Computed values

Calculations on Ar at a Σ = 5 (001) twist boundary in bcc Mo (one solute per 0.99 nm² of boundary area) with DFT (PBEsol) (remark: the same calculation in r2SCAN missed its lab check) yield a segregation energy from a substitutional site in bulk Mo (negative if bound) (most stable site) of -1.51 eV.